Computed values

## Cu3NbTe4 in P3m1
r2SCAN+rVV10 results
O$_{2}$ mass uptake (step 1): 5.0 %

## monoclinic thallium gallium selenide in #15
r2SCAN+rVV10 results
O$_{2}$ mass uptake (step 1): 5.6 %

## cubic monostrontium ruthenate in #221
DFT (r2SCAN) results
O$_{2}$ mass uptake (step 1): 2.7 %

## monoclinic HgTeS$_{3}$ in #14
DFT (r2SCAN) results
O$_{2}$ mass uptake (step 1): 13.2 %

## orthorhombic LiCuIn$_{2}$Te$_{4}$ in #17
r2SCAN+rVV10 results
O$_{2}$ mass uptake (step 1): 3.9 %

## Li2MgAs2 in P4/mbm
r2SCAN+rVV10 results
O$_{2}$ mass uptake (step 1): 8.5 %

## rhombohedral AcCoO$_{3}$ in #167
DFT (r2SCAN) results
O$_{2}$ mass uptake (step 1): 4.0 %